Simulation summary

BaSrAg [I4mm, tetragonal] was studied in r²SCAN, where its width of the energy range where the principal components of Re ε differ in sign equals 0.00 eV and its ⟨ε2^inter⟩ (800–2500 nm) equals 22.
Within r²SCAN, Sc4MgRu3 [P4/mmm, tetragonal] is found to have a width of the energy range where the principal components of Re ε differ in sign of 0.00 eV and a ⟨ε2^inter⟩ (800–2500 nm) of 31.
Within r²SCAN, Y5Mg [P4/mmm, tetragonal] is found to have a width of the energy range where the principal components of Re ε differ in sign of 0.00 eV and a ⟨ε2^inter⟩ (800–2500 nm) of 27.
LaMg5Zn2 [Immm, orthorhombic] was studied in r²SCAN, where its width of the energy range where the principal components of Re ε differ in sign equals 0.00 eV and its ⟨ε2^inter⟩ (800–2500 nm) equals 38.
Mg6In5Ga [Cmmm, orthorhombic] was studied in r²SCAN, where its width of the energy range where the principal components of Re ε differ in sign equals 0.09 eV and its ⟨ε2^inter⟩ (800–2500 nm) equals 19.
YRh3Cu2 [P6/mmm, hexagonal] was studied in r²SCAN, where its width of the energy range where the principal components of Re ε differ in sign equals 0.00 eV and its ⟨ε2^inter⟩ (800–2500 nm) equals 61.
Within r²SCAN, Ag3ZnGa [C2/m, monoclinic] is found to have a width of the energy range where the principal components of Re ε differ in sign of 0.00 eV and a ⟨ε2^inter⟩ (800–2500 nm) of 44.
Within r²SCAN, MnIr2Ga4 [R-3m, rhombohedral] is found to have a width of the energy range where the principal components of Re ε differ in sign of 0.00 eV and a ⟨ε2^inter⟩ (800–2500 nm) of 26.